formula & system & method & remark & result \\
\hline
AB-type thermal ALD of MoSi2 on silicon-terminated hexagonal MoSi2(10-11) (A = MoBr4, B = SiH3N(CH3)2) & doses: 10 Pa for 2 s then 100 Pa for 10 s, with 5 s purges & a mean-field microkinetic model on optB88-vdW//rev-vdW-DF2 (worse than guessing on published processes) & this model missed its lab check; growth from the precursor alone may be false; some by-products' volatility is assumed; saturation is unsure, as dense layers rebuild the surface; self-limited growth, off the film's composition, with solid C favoured & net Mo growth per cycle (300 °C) 0.21 atoms/nm²; net Si growth per cycle (300 °C) 0.068 atoms/nm² \\
Mo5Si3 film grown by thermal ALD from sequential MoBr4 and SiH2Cl2 exposures, in that order, on Si-terminated Mo5Si3(110) & doses: 10 Pa for 2 s then 100 Pa for 10 s, with 5 s purges & a mean-field microkinetic model on optB88-vdW//rev-vdW-DF2 (worse than guessing on published processes) & this model missed its lab check; growth from the precursor alone may be false; some by-products' volatility is assumed; self-limited growth, off the film's composition; the outcome rests on a by-product's vapour pressure, which is very unsure & net Mo growth per cycle (400 °C) 1.1 atoms/nm²; net Si growth per cycle (400 °C) 2.3 atoms/nm² \\
thermal bis(ethylbenzene)molybdenum + O2 + H2 three-pulse ALD cycle depositing Mo on Mo(110) & doses: 10 Pa for 2 s then 100 Pa for 10 s then 100 Pa for 10 s, with 5 s purges, PhEt: ethylbenzene & a mean-field microkinetic model on r2SCAN+rVV10//rev-vdW-DF2 (worse than guessing on published processes) & this model missed its lab check; the model has no sink for the precursor's carbon, so any that stays limits growth; saturation is unsure, as dense layers rebuild the surface; no growth of Mo, with solid MoO2 favoured; that may be false, as this functional puts deposition too far uphill; the lack of growth may be false, as a ligand can't leave in the model & net Mo growth per cycle (200 °C) 0.00 atoms/nm² \\